Computed values

According to PBEsol + non-self-consistent spin-orbit coupling on rescaled r²SCAN geometries, a freestanding NW (wire axis ∥ [110], D = 1.04 nm) of Au (space group Fm3̄m, #225) (14 atoms/cell, 300 K, I ∥ wire axis) (remark: not checked against measurements) has a ballistic conductance Gb with EF shifted by -0.2 eV of 10.6 G₀, a ballistic conductance Gb with EF shifted by -0.1 eV of 11.0 G₀, a ballistic conductance Gb with EF shifted by +0.1 eV of 11.7 G₀ and a ballistic conductance Gb with EF shifted by +0.2 eV of 11.3 G₀.

According to PBEsol + non-self-consistent spin-orbit coupling on rescaled r²SCAN geometries, a freestanding NW (wire axis ∥ [100], D = 1.85 nm) of Al1 Ir1 (space group Pm3̄m, #221) (60 atoms per unit cell, composition Al₃₀Ir₃₀, T = 300 K, transport along the wire axis) (remark: not checked against measurements; the k-mesh may miscount a channel) has a ballistic conductance of 21.8 G₀, a specific ballistic conductance Gb/A of 0.630 ×10¹⁵ S/m², a per-area ballistic conductance ratio (G/A)/(G/A)_bulk of 1.93 and a CRTA conductivity divided by the bulk value at identical τ of 1.52.

At the DFT-r2SCAN level, a freestanding NW (wire axis ∥ [21̄1̄0], D = 0.81 nm) of Os (space group P6₃/mmc, #194) (10 atoms/cell, 300 K, I ∥ wire axis) (remark: not checked against measurements; magnetic here, unlike the bulk, perhaps spuriously; functionals differ widely on its moments; its moments gain little, and may vanish with more k-points) shows a ballistic conductance of 8.90 G₀, a specific ballistic conductance Gb/A of 1.35 ×10¹⁵ S/m², a per-area ballistic conductance ratio (G/A)/(G/A)_bulk of 1.15, a CRTA conductivity divided by the bulk value at identical τ of 0.703 and a ratio of majority-spin to total ballistic conductance of 52 %.